First-principles data

formula  symmetry  functional  lowest zone-center optical phonon frequency (negative if imaginary) [cm-1]  direction-averaged optical dielectric constant  zero-frequency electronic refractive index (directional average)  extraordinary minus ordinary refractive index
Rb2Cd2F4BrCl  I4mm, No. 107  DFT-r2SCAN  58.33  2.442  1.562  0.054